Computed values

At the RPBE level, a Re adatom on Ni(100) (remark: the adatom is metastable, as it's lower once it enters or rearranges the surface) shows a shortest adatom–Ni bond length at the global-minimum site of 2.31 Å, an adatom z coordinate at its ground-state site, with the clean surface's topmost atom at z = 0 of 1.48 Å, a QTAIM (Bader) charge at the minimum-energy site of 0.08 e and an adatom local spin magnetic moment, magnitude, by Hirshfeld analysis at the energetically most favourable site of 1.09 μ_B.